We ran r2SCAN+rVV10 on ScOBr (space group Pmmn) and found that its E above hull is 0.0 meV atom⁻¹, its crystal binding energy relative to isolated atoms is 5.93 eV per atom and its density is 3.87 g/cm³.
When interstitial O in HoTaO4 (space group C2/c) is calculated with r2SCAN with HSE06 band edges (remark: 4f levels left out), the transition level ε(2+/+) measured from the VBM is 0.54 eV, the transition level ε(2+/+) measured down from the CBM is 5.18 eV, the transition level ε(+/0) measured from the VBM is 0.87 eV, the transition level ε(+/0) measured down from the CBM is 4.85 eV, the transition level ε(0/2−) measured from the VBM is 2.77 eV and the transition level ε(0/2−) measured down from the CBM is 2.94 eV.
We ran r2SCAN on the (001) Sc3Au2Ga4 surface (space group C2/m) (Ga-terminated, with Sc beneath) and found that its outward shift δz of outer Ga atoms with respect to mid-slab is 0.07 Å.
We ran r2SCAN with HSE06 band edges on a missing Al atom in langasite-type Ca3Al3NbSi2O14 (at the allowed chemical potentials that minimize its formation energy) (remark: further charges may be stable) and found that its defect formation energy at the valence band maximum (q = -3) is 11.89 eV.
When a self-trapped electron in Ca2Pt3O8 (space group R-3m) is calculated with r2SCAN, the self-trapping energy is 0.55 eV, the energy level below the conduction band minimum is 1.52 eV, the lattice distortion energy is 0.97 eV and the migration barrier is 0.31 eV.
We ran r2SCAN+rVV10 with HSE06 band edges on Cr replacing Ga in Ga2SbAs (space group I-42d) and found that its number of unpaired electrons in the 0 charge state is 3 and its number of unpaired electrons in the -1 charge state is 4.
We ran HSE06 on interstitial vanadium diffusion in α-quartz germania (q=+2, unpaired electrons: 3) and found that its energy barrier for migration along [0 0 1] is 0.31 eV.
When a random alloy of Mn0.733Ga0.267Ni (space group Pm-3m) is calculated with r2SCAN (remark: The cell didn't keep the structure that is given, since it was strained by 5%, so its values are those of a distorted form), the mixing enthalpy ΔH_mix is -8.5 meV atom⁻¹, the interaction parameter Ω is -0.087 eV per shared site, the net spin magnetization is 1.75 μB/atom, the density is 7.98 g/cm³ and the excess volume relative to Vegard's law is -0.2 %.
When the (001) C24H24Cl6Cu2N4O8 surface (space group P-1) (terminated by Cl (out of CCl), with Cl, C, 2 H, Cl (out of CCl), H, C (out of CH), OH, C, CuO2H2 (out of CuO2H3) and O beneath, from the bulk band edges) is calculated with r2SCAN+rVV10, the electron affinity (EA) is 4.7 eV.
When LaCuGa3 (space group I4mm) is calculated with r2SCAN, the E_f is -0.6 eV per atom.
We ran HSE06 on the (11-20) NiInGaF6 surface (space group P312) (F-terminated, with F beneath, from the bulk band edges) and found that its VBM depth below vacuum is 6.8 eV.
We ran r2SCAN on Sr on Hf's site next to W on Hf's site in monoclinic HfO2 (space group P21/c) (remark: the host may rearrange around Sr_Hf–W_Hf(+2)) and found that its transition level ε(2+/0) measured from the VBM is 0.00 eV.
We ran r2SCAN on the (010) Y4Ni3Al surface (space group Pmm2) (Y2Ni2-terminated, with Y2NiAl beneath) and found that its work function is 3.2 eV.
We ran r2SCAN with HSE06 band edges on Te replacing Sb in stibiocolumbite (NbSbO4) and found that its zero-phonon line (ZPL) for hole capture at q = -1 is 2.26 eV, its relaxation energy for hole capture in charge state -1 is 0.82 eV, its average phonon energy for hole capture in charge state -1 is 51 meV, its classical barrier ΔEb for non-radiative hole capture in the -1 charge state is 0.64 eV, its Eem (radiative h⁺ capture, initial charge -1) is 1.44 eV and its luminescence band width at 300 K for capture of a hole by the defect with charge -1 is 0.55 eV.
When Zn on In's site in LiMg2InSe4 (space group Pmn21) is calculated with r2SCAN+rVV10 with HSE06 band edges (remark: further charges may be stable), the number of unpaired electrons in the 0 charge state is 1 and the number of unpaired electrons in the -1 charge state is 0.00.
When the (110) AgCuZnGeTe4 surface (space group I-4) (AgCuTe2-terminated, with Te beneath) is calculated with r2SCAN+rVV10, the work function is 5.3 eV.
We ran r2SCAN on a configurationally random alloy of Cu3Sb0.5Fe0.5S4 (space group I-42m) and found that its mixing enthalpy ΔH_mix is -0.8 meV atom⁻¹, its interaction parameter Ω is -0.024 eV per shared site, its net spin magnetization is 0.19 μB/atom, its density is 4.58 g/cm³ and its excess volume relative to Vegard's law is -0.1 %.
When a (10-1) slab of patrónite (vanadium tetrasulfide) (terminated by S (out of 3 S), with 2 S (out of 3 S) and S beneath, from the bulk band edges) is calculated with r2SCAN+rVV10, the electron affinity (EA) is 3.9 eV.
When the O self-interstitial in lutetium pyrogermanate (space group P-1) is calculated with HSE06 (remark: further charges may be stable), the transition level ε(0/2−) measured from the VBM is 1.90 eV and the transition level ε(0/2−) measured down from the CBM is 3.40 eV.
When the (01-1) SrNi2(PO4)2 surface (space group P-1) (O-terminated, with O and O beneath) is calculated with r2SCAN+U, the specific surface energy is 0.6 J/m².
We ran r2SCAN+rVV10 with HSE06 band edges on a Ge antisite on the Se site in cristobalite-like germanium diselenide (space group I-42d) (remark: further charges may be stable) and found that its photoluminescence linewidth at 300 K for recombination of a conduction-band electron with the defect in charge state +2 is 0.39 eV.
When a Si antisite on the N site in orthorhombic magnesium silicon nitride (4a site at (0.11, 0.16, 0.42)) is calculated with r2SCAN with HSE06 band edges (remark: further charges may be stable), the transition level ε(3+/2+) measured from the VBM is 0.75 eV, the transition level ε(3+/2+) measured down from the CBM is 4.78 eV, the transition level ε(2+/+) measured from the VBM is 1.40 eV, the transition level ε(2+/+) measured down from the CBM is 4.13 eV, the transition level ε(+/0) measured from the VBM is 1.83 eV and the transition level ε(+/0) measured down from the CBM is 3.70 eV.
We ran r2SCAN on the (100) Ta2Ni3S8 surface (space group Pbam) (S-terminated, with Ni, S, S, Ta and S beneath, from the bulk band edges) and found that its VBM depth below vacuum is 5.7 eV.
When the H self-interstitial in Cs(NH3)NH2 (space group Pnma) (chemical potentials set by the host's decomposition products) is calculated with r2SCAN with HSE06 band edges, the formation energy with the Fermi level at midgap is -0.11 eV.